With r2SCAN, we obtain for V3CoBe3B2 (space group P-62m, #189) a total magnetic moment per atom of 0.0 μB per atom.
With Meep, on r2SCAN, we obtain for MoAlSi (space group P3212) a wire-grid polarisation extinction ratio for 365 nm light of 46.0 dB and a transmission of the wire grid at 365 nm of 58 %.
Calculations on Bi4Cu2O9 (space group P-421c) (temperature: 300) with Boltzmann equation in PET-MAD, on a structure that the potential relaxed and DFT didn't yield a MLIP-BTE fraction of phonon thermal conductivity arising from intermode tunneling at room temperature of 49.06 %, a fractional four-phonon scattering rate Γ4/Γ_tot of heat-carrying phonons at room temperature from the Boltzmann transport equation (BTE) using an ML interatomic potential of 12.6 %, a cutoff MFP giving half of the total lattice thermal conductivity at room temperature by the BTE with a machine-learned force field of 11.0 nm, an a-axis lattice thermal conductivity at room temperature (BTE, machine-learned potential) of 1.21 W/(m K), a κ_lat along the b axis at room temperature from the phonon Boltzmann equation with a machine-learned potential of 1.21 W/(m K) and a κL,c(300 K) from MLIP + phonon BTE of 0.88 W/(m K).
With r2SCAN, we obtain for CaAl2Ge2 (space group Pnma, #62) an enthalpy of formation of -0.4 eV atom⁻¹.